Formula; Space group; Method; Result
Ni6PdPt3; #11; DFT (r2SCAN); "ρλ along the worst axis 14.1 ×10⁻¹⁶ Ω m²; transport spin polarization Pt 76 %"
Hf2WMn3; #166; DFT (r2SCAN); "ρλ along the worst axis 20.7 ×10⁻¹⁶ Ω m²; transport spin polarization Pt 49 %"
ordered SrIn3.5Ga0.5; #115; DFT (r2SCAN); ρλ along the worst axis 78.0 ×10⁻¹⁶ Ω m²
Ni6Rh2Zn; C2/m; DFT (r2SCAN); "ρλ along the worst axis 12.6 ×10⁻¹⁶ Ω m²; transport spin polarization Pt 66 %"
La2IrPd3Sn4; #115; DFT (r2SCAN); ρλ along the worst axis 33.6 ×10⁻¹⁶ Ω m²
Ag2BiSnSe4; #160; DFT (r2SCAN); ρλ along the worst axis 31.7 ×10⁻¹⁶ Ω m²
TaNb2Rh; #40; DFT (r2SCAN); ρλ along the worst axis 17.1 ×10⁻¹⁶ Ω m²
Mn2AsO6; P321; r2SCAN+U; "ρλ along the worst axis 213 ×10⁻¹⁶ Ω m²; transport spin polarization Pt 100 %"
Y5NiIr4; #123; DFT (r2SCAN); ρλ along the worst axis 18.4 ×10⁻¹⁶ Ω m²
BaPt2Zn9; #141; DFT (r2SCAN); ρλ along the worst axis 20.3 ×10⁻¹⁶ Ω m²
Ti2IrPdCu2Ga2; #115; DFT (r2SCAN); ρλ along the worst axis 16.6 ×10⁻¹⁶ Ω m²
Sr3Au4Zn7; #12; DFT (r2SCAN); ρλ along the worst axis 26.5 ×10⁻¹⁶ Ω m²
Ag2CuGaF6; #14; DFT (r2SCAN); "ρλ along the worst axis 151 ×10⁻¹⁶ Ω m²; transport spin polarization Pt 45 %"
SrAg2BiSb; #129; r2SCAN+rVV10; ρλ along the worst axis 205 ×10⁻¹⁶ Ω m²
BaMgPd; #63; r2SCAN+rVV10; ρλ along the worst axis 33.2 ×10⁻¹⁶ Ω m²
Y4Ni10Ga21; #12; DFT (r2SCAN); ρλ along the worst axis 71.6 ×10⁻¹⁶ Ω m²
Ti2Pd8Au; C2/m; DFT (r2SCAN); ρλ along the worst axis 17.3 ×10⁻¹⁶ Ω m²
ZrTaGa; #69; DFT (r2SCAN); ρλ along the worst axis 27.6 ×10⁻¹⁶ Ω m²
Nd2Cu2Cd; Cmmm; DFT (r2SCAN); ρλ along the worst axis 18.0 ×10⁻¹⁶ Ω m²
TaNbW2S8; Pmm2; r2SCAN+rVV10; ρλ along the worst axis 640 ×10⁻¹⁶ Ω m²
CaAgIn; #62; DFT (r2SCAN); ρλ along the worst axis 34.2 ×10⁻¹⁶ Ω m²
BaIrAl2; #166; DFT (r2SCAN); ρλ along the worst axis 53.3 ×10⁻¹⁶ Ω m²
Ta4FeSi; P4/mcc; DFT (r2SCAN); ρλ along the worst axis 30.1 ×10⁻¹⁶ Ω m²
Ca5PtGe2; #140; DFT (r2SCAN); ρλ along the worst axis 59.0 ×10⁻¹⁶ Ω m²
ordered FeGe0.5Si0.5; #123; DFT (r2SCAN); ρλ along the worst axis 28.4 ×10⁻¹⁶ Ω m²
Sr2MgPd4Bi3; #115; r2SCAN+rVV10; ρλ along the worst axis 34.9 ×10⁻¹⁶ Ω m²
MnPd5Sn3; #193; DFT (r2SCAN); "ρλ along the worst axis 23.2 ×10⁻¹⁶ Ω m²; transport spin polarization Pt 27 %"
K; #63; DFT (r2SCAN); ρλ along the worst axis 23.3 ×10⁻¹⁶ Ω m²
Sr2CuZn2; #12; DFT (r2SCAN); ρλ along the worst axis 34.3 ×10⁻¹⁶ Ω m²
Ca2Pt2In; C2/c; DFT (r2SCAN); ρλ along the worst axis 38.8 ×10⁻¹⁶ Ω m²
ThCr2Si2-type SrCo2P2; I4/mmm; DFT (r2SCAN); "ρλ along the worst axis 30.2 ×10⁻¹⁶ Ω m²; transport spin polarization Pt 29 %"
MgTi3N; #63; DFT (r2SCAN); ρλ along the worst axis 33.1 ×10⁻¹⁶ Ω m²